- Co2NiSn [P4/mmm, no. 123]: PBEsol+SOC magnetization M 0.59 μ_B/atom
- ScCuPb [P-62m, no. 189], (10-10) in-plane biaxial strain of -0.8%: r²SCAN c 4.343 Å, mass per unit volume 8.837 g/cm3, nearest-neighbor distance averaged over all atoms 2.783 Å, minimum first-shell distance around Pb 2.692 Å, distance from Pb to its farthest first-shell neighbor 2.968 Å, relative change in the (10-10) interplanar spacing 0.739 %
- Pt4Rh [I4/m, no. 87], in the Co4Rh lattice: optPBE-vdW electronic DOS in a window of about ±0.2 eV centered on the Fermi energy 1.303 states/eV per atom
- C4H3N3 [Pc, no. 7], ε_[001] = +3%, uniaxial: r2SCAN+D3(BJ) (remark: doubtful) electron effective mass m* 3.32 mₑ
- La2Si2O7 (lanthanum pyrosilicate) [C2/m, no. 12]: HSE calculated VBM–CBM gap 6.27 eV
- Mn2IrCo2PdGa2 [P-4m2], at 8 GPa: GGA-PBEsol R(589 nm) 52.09 %, n(193 nm) 1.538, extinction coefficient κ (λ = 193 nm) 1.771
- InGa2AlP4 [I-4, no. 82]: SCAN direction-averaged hole mass m_h (harmonic mean) 0.262 mₑ
- Sr2Mn2OSe2F2 [I4/mmm], spins ferromagnetic: GGA-PBEsol electronic DOS in a window of about ±0.2 eV centered on the Fermi energy 0.411 states/eV per atom, spin polarisation in the vicinity of the Fermi level -23.71 %, maximum spin magnetic moment on a single atom 3.662 μB
- Sc6Zn5In [Cmmm, no. 65]: PET-MAD-S 1.6 (machine-learned potential) bulk elastic modulus 73 GPa
- Ta2Co3Cu [R-3m, no. 166]: PET-OMat-S (machine-learned potential) ΔH_f -0.12 eV per atom
- SnTiO3 [Amm2]: MS2 mean atomic volume 12.4 Å³ per atom
- TiCoSi [P-62m]: MS-B86bl electronic DOS in a window of about ±0.2 eV centered on the Fermi energy 0.650 states/eV per atom